Computed values

Formula; Space group; Case; Theory; Mean distance to the nearest neighbour [Å]; Mean distance from the Mg site to its 6 nearest neighbours [Å]
tetragonal MgPb₂Sn₂Te₅; P4mm, tetragonal; with the lattice vectors of Pb₂CdSn₂Te₅; r²SCAN; 3.116; 3.123